Simulation summary

PBEsol on HSE06 geometries run on wurtzite GaN [P63mc], Sc on Ga's site next to a vacancy of Ga, charge -1, spin 1, about Cs symmetry, nucleus: Ga with 4 N at 1.88 to 1.97 Å, 3.85 Å from the atom with the most spin (remark: the isotropic part lacks core polarization) finished: isotropic ⁶⁹Ga hyperfine coupling a = -11.9 MHz, axial ⁶⁹Ga hyperfine coupling b (A∥ = a + 2b) = 0.18 MHz
DD-PBE0 on HSE06 geometries run on beta-gallium oxide, Sr substituting for Ga (SrGa), charge 0, spin 1/2, on the Ga site with 6 O at a mean 2.00 Å, about C1 symmetry, nucleus: Ga with 6 O at 1.93 to 2.06 Å, 4.1 Å from the atom with the most spin (remark: a lower, rearranged state exists; the isotropic part lacks core polarization) finished: isotropic ⁶⁹Ga hyperfine coupling a = -28.0 MHz, axial ⁶⁹Ga hyperfine coupling b (A∥ = a + 2b) = 1.98 MHz